interstitial C near the interface of nitrided SiO2 on the polar faces of 4H-SiC, 1.8 Å into the amorphous SiO2 from interface 1, the Si face, (0001), of 4H-SiC against nitrided SiO2, bonded to 1 C + 1 H at charge +2, bonded to 1 C + 2 Si at charge -2
functional: r2SCAN
remark: one site in one model; its rebonding leaves an atom further out short of a bond; the defect moves or rebonds away from this site; not converged with the cell's size; the same calculation in HSE06 missed its lab check
effective correlation energy U (charge +1): -0.19 eV